We ran HSE06@PBE on the (100) surface of GaAlN2 (Pmn21) (7.9 Å film) and found that its computed smallest direct gap is 3.338 eV.

When a slab cut parallel to the (110) plane of GaN (~10 Å thick, outermost Ga replaced by Al) is calculated with GGA-PBEsol, the computed smallest direct gap is 1.896 eV.